Computed values

[DD-r2SCAN] corundum (alumina), point defect C(i), most stable geometry for each charge state (remark: a doubtful state; not checked against measurements): defect relaxation volume in charge state -1 at E_F = E_VBM = 12.1 Å^3, defect relaxation volume in charge state -1 at E_F = E_CBM = 4.0 Å^3
[HSE06] zinc-blende indium phosphide (F-43m, cubic), point defect Mo(In), most stable geometry for each charge state: defect relaxation volume in charge state +1 at E_F = E_VBM = -7.5 Å^3, defect relaxation volume in charge state +1 at E_F = E_CBM = 6.7 Å^3, biaxial strain coefficient of the formation energy ((001) plane, tensile strain positive) in charge state +1, Fermi energy at the valence-band maximum = 30 meV/%, slope of defect formation energy vs. tensile strain, uniaxial stress along [110], charge +1, Fermi level at the valence band edge = 15 meV/%